Calculated properties

AM05 gives Nb1 Si2 Ta5 (P-4m2) a density of electronic states g(E) within roughly 0.4 eV on either side of the Fermi level of 0.938 states/eV per atom.
r2SCAN meta-GGA gives TaTi5C6 (P-3m1) a density of electronic states g(E) within roughly 0.4 eV on either side of the Fermi level of 0.198 states/eV per atom.
r2SCAN meta-GGA gives Ge4 Mo1 W1 (P4/mmm) a density of electronic states g(E) within roughly 0.4 eV on either side of the Fermi level of 0.212 states/eV per atom.
AM05 predicts that Mo9 Nb1 W2 (Immm) (biaxial ε∥ = +1.5%, (010) plane) has a density of electronic states g(E) within roughly 0.4 eV on either side of the Fermi level of 0.589 states/eV per atom.
r2SCAN+D3(BJ) gives Ga5 Sc4 Si3 (Cm) a density of electronic states g(E) within roughly 0.4 eV on either side of the Fermi level of 0.500 states/eV per atom.
r2SCAN+D3(BJ)-ATM predicts that Se1 Zr1 (P4/nmm) has a density of electronic states g(E) within roughly 0.4 eV on either side of the Fermi level of 0.558 states/eV per atom.
MS2 gives Al3 Pd2 Sn1 (Pn-3m) a density of electronic states g(E) within roughly 0.4 eV on either side of the Fermi level of 0.347 states/eV per atom.
DFT-LDA predicts that Al9 Sc2 Zr1 (P-3m1) has a density of electronic states g(E) within roughly 0.4 eV on either side of the Fermi level of 0.331 states/eV per atom.
DFT (PBEsol) predicts that Cd1 Pb3 Sn2 Te6 (Amm2) has a density of electronic states g(E) within roughly 0.4 eV on either side of the Fermi level of 0.153 states/eV per atom.
DFT-LDA gives Al1 Ga3 Ge4 Pt4 (P-43m) (uniaxial [001] strain of +2%) a density of electronic states g(E) within roughly 0.4 eV on either side of the Fermi level of 0.314 states/eV per atom.
PBEsol+D3(BJ) gives Ag2 Au3 Cd3 (C2/m) a density of electronic states g(E) within roughly 0.4 eV on either side of the Fermi level of 0.282 states/eV per atom.
r2SCAN meta-GGA predicts that Al2 In1 Li3 Y6 (Immm) has a density of electronic states g(E) within roughly 0.4 eV on either side of the Fermi level of 0.686 states/eV per atom.
HSE06 hybrid DFT gives Ge1 Pb2 Sn1 (R-3m) a density of electronic states g(E) within roughly 0.4 eV on either side of the Fermi level of 0.156 states/eV per atom.
rev-vdW-DF2 predicts that NbSnS2Se2 (P-1) has a density of electronic states g(E) within roughly 0.4 eV on either side of the Fermi level of 0.376 states/eV per atom.
HSE06 hybrid DFT gives CdHgSb2As2 (Pm) a density of electronic states g(E) within roughly 0.4 eV on either side of the Fermi level of 0.331 states/eV per atom.
WC gives NbIn3 (Fmmm) a density of electronic states g(E) within roughly 0.4 eV on either side of the Fermi level of 0.318 states/eV per atom.
r2SCAN meta-GGA predicts that C6 Nb1 Si3 Ta2 (P3m1) has a density of electronic states g(E) within roughly 0.4 eV on either side of the Fermi level of 0.316 states/eV per atom.
HSE06 hybrid DFT predicts that Ca2 Ga4 Pd1 Pt1 Sn2 (Amm2) has a density of electronic states g(E) within roughly 0.4 eV on either side of the Fermi level of 0.281 states/eV per atom, a Voigt–Reuss–Hill shear modulus of 27.22 GPa, a VRH Young's modulus of 72.58 GPa, a highest Gamma-point phonon wavenumber of the calculated cell of 209.8 1/cm, a Voigt-Reuss-Hill Poisson ratio ν_VRH of 0.333 and a polycrystalline longitudinal elastic wave velocity vl of 3.939 km s⁻¹.
DFT (PBEsol) gives tetragonal germanium arsenide a density of electronic states g(E) within roughly 0.4 eV on either side of the Fermi level of 0.276 states/eV per atom and a highest Gamma-point phonon wavenumber of the calculated cell of 224.4 1/cm.
r2SCAN meta-GGA gives In1 Mg1 Ni1 Rh1 (Pmmm) a density of electronic states g(E) within roughly 0.4 eV on either side of the Fermi level of 0.351 states/eV per atom and a highest Gamma-point phonon wavenumber of the calculated cell of 325.6 1/cm.
LAK gives Cr3Si-type Nb₃Pt a density of electronic states g(E) within roughly 0.4 eV on either side of the Fermi level of 1.021 states/eV per atom.
r2SCAN meta-GGA predicts that Sn4 Ta3 V1 (Amm2) has a density of electronic states g(E) within roughly 0.4 eV on either side of the Fermi level of 0.702 states/eV per atom, a highest Gamma-point phonon wavenumber of the calculated cell of 215.7 1/cm and a ΔE_mix vs. I4/mmm VSn and I4/mmm TaSn of 18.60 meV per atom.
HSE06 hybrid DFT predicts that Ag4 Ca1 In2 Sr5 (C2/m) has a density of electronic states g(E) within roughly 0.4 eV on either side of the Fermi level of 0.519 states/eV per atom.
DFT-LDA predicts that CaMgAgLa (Imm2) has a density of electronic states g(E) within roughly 0.4 eV on either side of the Fermi level of 0.819 states/eV per atom.